{"compound": "SrRu2S5", "space_group": "P2_1, no. 4", "method": "r²SCAN", "theoretical Eg^dir [eV]": 1.00}
{"compound": "RbPoO3", "space_group": "Pm-3m, no. 221", "method": "r²SCAN", "volume [Å³/atom]": 15.6}
{"compound": "VCrMn4Co6B6", "space_group": "Pmm2", "system": "double counting: fixed, bands: r2scan, kelvin: 600", "method": "r2SCAN+DMFT at 600 K with a fixed double counting", "DMFT magnetic-ion character of the band-edge states (lesser of the two edge values, 0 if there is no gap or a broad band defines it) [%]": 0.00}
{"compound": "CaCoTeO5", "space_group": "C2/c, no. 15", "method": "r2SCAN+U", "maximum atomic magnetic moment μ_max [μ_B]": 2.47, "magnetisation μ0M [T]": 0.00, "energy by which FM order is favored over the best competing order [meV per magnetic atom]": -8}
{"compound": "Zr6Ti12O", "space_group": "R-3m, no. 166", "method": "r²SCAN", "B0 [GPa]": 111}
{"compound": "Nb2Fe", "space_group": "I4/mmm, no. 139", "system": "(211) surface", "method": "GGA-PBEsol", "work function [eV]": 3.94}
{"compound": "Hf2MnAl3", "space_group": "R-3m, no. 166", "system": "(10-11) surface", "method": "r²SCAN", "γ_surf [J/m2]": 1.86}
{"compound": "TiMnH", "space_group": "Pmma, no. 51", "system": "(011) surface", "method": "r²SCAN", "γ_surf [J/m2]": 2.20}
{"compound": "LiSi3BO8", "space_group": "P1, no. 1", "method": "G0W0 from r2SCAN, before the exciton", "theoretical Eg (G0W0, no excitonic correction) [eV]": 9.58}
{"compound": "AuSnBO4", "space_group": "P1, no. 1", "method": "r2SCAN+rVV10", "ΔHf [eV/atom]": -1.69}
{"compound": "K5SiN3", "space_group": "P-1", "method": "r²SCAN", "ΔHf [eV/atom]": -0.40}
{"compound": "Bi2SbSe5", "space_group": "C2/m", "method": "r2SCAN+rVV10", "ΔHf [eV/atom]": -0.34}
{"compound": "La2Tc3O9", "space_group": "Imma, no. 74", "method": "HSE", "volume [Å³/atom]": 12.9}
{"compound": "YMnB2", "space_group": "Pnma, no. 62", "method": "r²SCAN", "volume [Å³/atom]": 12.5}
{"compound": "GaRhF6", "space_group": "P2_1/c, no. 14", "method": "r²SCAN", "theoretical bandgap energy [eV]": 1.45}
{"compound": "Al(AsF6)F2", "space_group": "C2/m, no. 12", "method": "r²SCAN", "theoretical bandgap energy [eV]": 5.83}
{"compound": "MgPdBi2", "space_group": "Pm, no. 6", "method": "r2SCAN+rVV10", "magnetic moment per atom [μB/atom]": 0.00}
{"compound": "TiVCrC", "space_group": "P4/nmm, no. 129", "system": "(110) surface", "method": "r²SCAN", "γ_surf [J/m2]": 2.23}
{"compound": "BaCuTiTe3", "space_group": "Cmcm, no. 63", "method": "r²SCAN", "volume [Å³/atom]": 28.6}
{"compound": "CrNiSi2", "space_group": "P21", "method": "r²SCAN", "volume [Å³/atom]": 11.6}
{"compound": "VRu3", "space_group": "Pm-3m, no. 221", "method": "r²SCAN", "volume [Å³/atom]": 13.4}
{"compound": "Cu2BeO3", "space_group": "P-4m2", "method": "r2SCAN+U", "B0 [GPa]": 184}
{"compound": "GeSb2S7", "space_group": "P-1, no. 2", "method": "r2SCAN+rVV10", "theoretical Eg^dir [eV]": 1.91}
{"compound": "V4MnNiIrSn", "space_group": "P-3m1", "method": "r²SCAN", "remark": "the magnetic order is undecided", "maximum atomic magnetic moment μ_max [μ_B]": 3.90, "magnetisation μ0M [T]": 0.00, "absolute spin polarisation at the Fermi level [%]": 0.00, "energy by which FM order is favored over the best competing order [meV per magnetic atom]": -11}